one-shot HSE06 on r2SCAN+rVV10 orbitals and geometries predicts that a free-standing (100) slab of monoclinic (P21/c) HfO₂ with 6 cation layers (3 H₂O adsorbed on each surface per 27 Å² cell) (remark: not checked against measurements; some molecules are loosely bound and turn easily; sensitive to the arrangement of H) has a change in ionisation energy from the bare film (from the bulk band edge, mean of both faces) of -0.81 eV.
one-shot HSE06 on r2SCAN+rVV10 orbitals and geometries predicts that a free-standing ZrO₂ slab (parent phase: tetragonal P42/nmc, orientation: (001), cation layers: 6) (reference cell for hkl: 3.6 × 3.6 × 5.2 Å, O → NH substitutions per face: 2 per 26 Å²) (remark: not checked against measurements; sensitive to the arrangement of H) has a change in ionisation energy from the bare film (from the bulk band edge, mean of both faces) of -1.96 eV.